DFT results

Compound  Symmetry  Functional  Strongest infrared line [cm-1]  Strongest infrared line's intensity [km/mol]  Total infrared intensity [km/mol]  Highest polar longitudinal frequency [cm-1]
RhAsS  Pca2_1, No. 29  DFT-r2SCAN  254  149  599  386